First-principles data

In the lab, GaP0.5As0.5 (alloy, F-43m) shows a smallest direct gap of 2.04 eV (polycrystal, 1e+17 carriers per cm³, 300 K, electroreflectance).
Task: estimate the PBE result for CuAu-ordered Ga2PAs [P-4m2].
Answer: theoretical direct gap E$_{g}$,dir 0.806 eV